Computed values

Crystal; Symmetry; Theory; Bulk modulus K [GPa]
CaAgO2; C2/m; r2SCAN meta-GGA; 106